| formula | symmetry | case | method | remark | result | lab value |
|---|---|---|---|---|---|---|
| SnSr4Te5 | I4/mmm | - | DD-RSH-CAM | - | calculated band gap 1.2 eV | - |
| D019 Mn3Ge | - | uniaxial [0001] strain of -0.75% | MACE-MPA-0 (machine-learned potential) | - | lowest optical phonon at the zone centre (negative if imaginary) 81.87 cm⁻¹ | - |
| CaMgBiI | R-3m | - | mBEEF | - | electron effective mass 0.37 m_e | - |
| CuMoTi2 | P4/mmm | - | PBEsol | - | volume 15 Å³/atom | - |
| ordered Hf0.5Zr0.5Mn2 | F-43m | uniaxial [110] strain of -0.5% | HSE06 | - | density of states within about 0.2 eV of the Fermi level 0.657 states/eV per atom; spin polarisation near the Fermi level -40.20 %; largest spin moment on one atom 3.809 μB | - |
| SnSrBaO4 | Cmcm | - | SCAN0 | - | calculated smallest direct gap 5.615 eV | - |
| KYIn2Br6 | R3 | - | HISS+SOC | - | volume 39 Å³/atom | - |
| AlNaFr2F6 | Fm-3m | - | PET-MAD-S 1.6 (machine-learned potential) | - | volume 18 Å³/atom | - |
| GaZnY | P6_3mc | under an applied pressure of 4 GPa | MS2 | - | calculated band gap 0.0 eV | - |
| barium zinc oxide (BaZnO2) | Cmcm | under an applied pressure of 8 GPa | r2SCAN | doubtful: differences from other cells or methods may come from unequal k-meshes, smearings or other settings | lowest optical phonon at the zone centre (negative if imaginary) 35.83 cm⁻¹ | - |
| Ga2Al5As5Sb2 | R3m | - | PBEsol | doubtful: the gap is so narrow that the bands may be inverted | electron effective mass 0.35 m_e | - |
| WPt2 | Immm | -0.75% uniaxial strain along [100] | PET-OMAD-S (machine-learned potential) | - | lowest optical phonon at the zone centre (negative if imaginary) 109.0 cm⁻¹ | - |
| CuAgPtHf | I-4m2 | - | PET-MAD-S 1.6 (machine-learned potential) | - | bulk modulus 162 GPa | - |
| zinc-blende Si0.5Ge0.5 | - | +1.5% isotropic strain within the (111) plane | HSEsol | - | calculated smallest direct gap 2.090 eV | - |
| SnPb6Se7 | I4/mmm | - | SevenNet-0 (machine-learned potential) | - | lowest optical phonon at the zone centre (negative if imaginary) -53.24 cm⁻¹ | - |
| ordered Mg0.2Cd0.8O | I-4 | - | PBEsol | - | bulk modulus 108 GPa | - |
| lanthanum sesquiselenide (La2Se3) | R-3c | - | DD-RSH-CAM | - | calculated band gap 3.5 eV | La2Se3 (I-43d): band gap 2.3 eV |
| ZnRh3W2 | P4/mmm | - | MVS | - | density of states within about 0.2 eV of the Fermi level 0.504 states/eV per atom | - |
| ordered AlSBr0.25Cl0.25I0.5 | P1 | - | r2SCAN+D3(BJ) | doubtful | hole mass (harmonic mean over directions) 0.731 m_e | - |
| Bi2BaO4 | C2/m | -1.2% isotropic strain within the (100) plane | RS-DDH | - | calculated band gap 4.2 eV | - |
| Al3Pd4 | Immm | - | TM | - | volume 14 Å³/atom | - |
| SnNiAg | P4_2/mmc | - | PET-OMat-S (machine-learned potential) | - | volume 19 Å³/atom | - |
| CuRh2Ir2 | Cm | - | HSE06 | - | volume 13 Å³/atom | - |
| MgCaGe | P6_3/mmc | - | r2SCAN | - | elastic constant C33 40.90 GPa; elastic constant C44 44.19 GPa; Drude plasma energy (mean over directions) 1.935 eV; Drude plasma energy (in the basal plane) 1.809 eV; Drude plasma energy (along c) 2.165 eV; resistivity times mean free path, ρλ (mean over directions) 82.11 10⁻¹⁶ Ω m² | - |
| Nb2WC3 | Cm | - | PBEsol | - | longitudinal speed of sound in a polycrystal 7.269 km/s; transverse speed of sound in a polycrystal 4.017 km/s; elastic Debye temperature 599.8 K | - |
| MoN | P63/mmc | +2.4% biaxial strain in the (11-20) plane | PBEsol | - | density of states within about 0.2 eV of the Fermi level 0.407 states/eV per atom; energy relative to the unstrained cell 27.59 meV/atom; mean in-plane stress, positive in tension 17.99 GPa | - |
| Ir2GeSb | Pmc2_1 | - | r2SCAN | - | volume 17 Å³/atom | - |
| Cu2RhTi | I4/mmm | - | PET-OMAD-S (machine-learned potential) | - | shear modulus (Hill average) 73.22 GPa; Young's modulus (Hill average) 192.8 GPa; elastic constant C11 252.7 GPa; elastic constant C12 173.5 GPa; elastic constant C13 123.9 GPa; elastic constant C33 241.0 GPa | - |
| PdScSi | P6_3/mmc | - | N12 | doubtful | density of states within about 0.2 eV of the Fermi level 0.510 states/eV per atom | - |
| Cu2ZnSnS2Te2 | Fmm2 | at 2 GPa | r2SCAN | - | lattice constant a 7.990 Å; lattice constant b 8.156 Å; lattice constant c 11.44 Å; density 5.620 g/cm³; mean distance to the nearest neighbour 2.392 Å; shortest distance from Zn to its first shell of neighbours 2.364 Å | - |
| MnCa2N2 | C2/m | - | MACE-MPA-0 (machine-learned potential) | - | volume 15 Å³/atom | - |
| ScSbSe3 | P2_1/m | - | WC | - | formation energy -1.0 eV/atom | - |